First-principles data

crystal; space group; system; theory; result
PtCu4; R-3m; (10-11) facet, 4.5 Å film; DFT (PBEsol); work function 4.82 eV
InPbAl4; P2/m; -; DFT (LDA); atomic volume 20.1 A^3/atom